Simulation summary

Calculations on a freestanding (010)-oriented monoclinic ZrO2 (P21/c) thin film with a thickness of 6 cation layers (1 × (O → 2 Cl) per face per cell, cell area 27 Å²) with r²SCAN on r²SCAN+rVV10 geometries (remark: not checked against measurements) yield a γ_surf (mean of both faces, relative to the crystal and free HCl and H2O at 0 K) of 1.1 J/m², an E − E_ref (ref.: bulk monoclinic P21/c with isolated HCl and H2O at 0 K) of 295.0 meV per cation, a substitution energy per O replaced with 2 Cl, relative to the clean slab, with HCl as reactant and H2O as by-product (negative if exothermic) of -0.551 eV and a size of the vacuum-level shift from one face to the other of 0.00 eV.
Calculations on the gas-phase dissociation Ir(O)H2⁻ → IrH2 + O⁻ with ωB97M-V//ωB97X-D3(BJ) (remark: not checked against measurements) yield a dissociation energy at 0 K of 5.11 eV.
Calculations on gaseous SnF(NH2) (name: amidofluorotin) with ωB97M-V without VV10//ωB97X-D3(BJ) (remark: not checked against measurements) yield a static isotropic electronic polarizability α_iso of 7.50 Å^3.
Calculations on a bilayer of MoSSe (Se-Mo-S from the bottom) on MoSe2 in AbA AcA stacking (stacking sequence read from the bottom up, capital letters denote anions, lattice-matched by strain) with HSE06-D3(BJ) on r²SCAN+rVV10 geometries (remark: not checked against measurements) yield a potential step ΔV (upper minus lower vacuum) of -769.1 mV.